formula & space group & case & functional & remark & result \\
\hline
ordered Ga₀.₄Al₀.₆P & I-4m2, tetragonal & at 3 GPa & r2SCAN & - & mean atomic volume 19.7 Å³ per atom \\
InAl₃N₂As₂ & P3m1, trigonal & -0.5% biaxial strain in the (11-20) plane & AM05 & - & DOS near EF (about ±0.2 eV) 0.079 states/eV per atom \\
YbPdLi₄ & F-43m, cubic & - & PBEsol & - & polycrystalline shear modulus in the Voigt-Reuss-Hill approximation 5.32 GPa; polycrystalline Young's modulus (Hill) 15.11 GPa; c11 36.76 GPa; c12 29.13 GPa; c44 6.64 GPa; ν_VRH 0.420 \\
YCoF6 & R-3 & - & LDA & - & DOS near EF (about ±0.2 eV) 0.967 states/eV per atom; spin polarization ratio near the Fermi energy -99.96 %; max. atomic spin moment ms 3.099 Bohr magnetons \\
WO3 & P21/c & +1.2% shear strain between [001] and [010] & r2SCAN & doubtful: two programs disagree under PBEsol & nearest-neighbor distance averaged over all atoms 1.787 Å; minimum first-shell coordination distance d_min of O 1.751 Å \\
B5P2AsBiSb & P1 & - & PET-OMat-S (machine-learned potential) & - & K0 119 GPa \\
Ba₂Sr₂P₂O & I4/mmm, tetragonal & - & r2SCAN & - & lowest zone-centre optic mode frequency (negative when imaginary) 54.51 cm-1 \\
Ta₃Ir₄Cu & Pmmm, orthorhombic & - & PET-MAD-S 1.6 (machine-learned potential) & - & mean atomic volume 15.3 Å³ per atom \\